DFT results

Crystal; Space group; Functional; Density ρ [g/cm³]; ⟨d_NN⟩ [Å]; a-axis lattice constant [Å]; c-axis lattice parameter [Å]; Average distance from S to its 6 nearest neighbors [Å]; Average distance from Se to its 6 nearest neighbors [Å]
Zr4Se3S; I4mm; r2SCAN; 6.512; 2.697; 5.142; 12.22; 2.793; 2.838